DFT results

Tl2CdSe4 (I-4) / r²SCAN+rVV10 / formation energy: -0.38 eV per atom
ArFeF4 (P21/c) / r²SCAN+U / formation energy: -1.74 eV per atom
AcNi2Sn2 (P4/nmm) / r2SCAN / formation energy: -0.53 eV per atom
LiCo2AsP (P4/mmm) / r2SCAN / formation energy: -0.45 eV per atom
K2MnIrO6 (Fm-3m) / r²SCAN+U / formation energy: -1.41 eV per atom
Na4AuSb2 (R-3m) / r2SCAN / formation energy: -0.47 eV per atom
CsAuHg (P6_3/mmc) / r2SCAN / formation energy: -0.33 eV per atom
AgBSe2 (I-42d) / HSEsol / formation energy: -0.17 eV per atom
Ba2SrWO6 (P2_1/c) / r2SCAN / formation energy: -3.00 eV per atom
KFe4GaO8 (P3) / r2SCAN / formation energy: -1.75 eV per atom
Zr3Nb6Ga (P4mm) / PBE / formation energy: -0.09 eV per atom
Y4Pt7Ge6 (Im-3m) / r2SCAN / formation energy: -1.00 eV per atom
Ba2MgFeO6 (Fm-3m) / r2SCAN / formation energy: -2.30 eV per atom
GdCuS2 (P2_1/c) / PBE / formation energy: -1.40 eV per atom
Na2RuNbO6 (R-3) / r2SCAN / formation energy: -2.07 eV per atom
diiron arsenide (Fe2As) (Pbcm) / r2SCAN / formation energy: 0.11 eV per atom
Y2Tc3NiP4 (P-4m2) / r²SCAN+rVV10 / formation energy: -0.97 eV per atom
YCo4B4 (P42/nmc) / PBEsol / formation energy: -0.57 eV per atom
TiSnO3 (Pnma) / PBE / formation energy: -2.23 eV per atom
Ca2Mg3Zn3Ge3 (P-62m) / r2SCAN / formation energy: -0.45 eV per atom
Na3AuS2 (R-3c) / HSEsol / formation energy: -0.97 eV per atom
Sc3AlHf3O12 (R3) / PBE / formation energy: -3.41 eV per atom
tetragonal double perovskite Sr2CdWO6 (I4/m) / r²SCANh / formation energy: -2.60 eV per atom
Rb3Mn2Cl7 (I4/mmm) / r²SCAN+rVV10 / formation energy: -2.04 eV per atom
BaGeSb (Cmcm) / r²SCAN+rVV10 / formation energy: -0.66 eV per atom
ScRhB2 (Pnma) / r2SCAN / formation energy: -0.84 eV per atom
RbTlSe2 (I-42d) / PBE / formation energy: -0.63 eV per atom
CuCoI3 (P63) / r²SCAN+U+rVV10 / formation energy: -0.13 eV per atom
Li8GdCu (P4/mmm) / r2SCAN / formation energy: 0.02 eV per atom
Fe23B3C3 (R3m) / r2SCAN / formation energy: -0.01 eV per atom
NaNi2BeAs (P4/nmm) / r²SCAN+rVV10 / formation energy: -0.39 eV per atom
Ge2O3Cl2 (Ccc2) / r²SCAN+D4 / formation energy: -1.52 eV per atom